Computed values

InScO$_{3}$ (space group P6$_{3}$/mmc, #194) by PW91 -> volume 13.2 Å³/atom
Mo$_{3}$CrN$_{4}$ (space group P$\bar{6}$m2, #187), P3m1 ordering, 6% unlike pairs by PET-OMat-S (machine-learned potential) -> volume 9.7 Å³/atom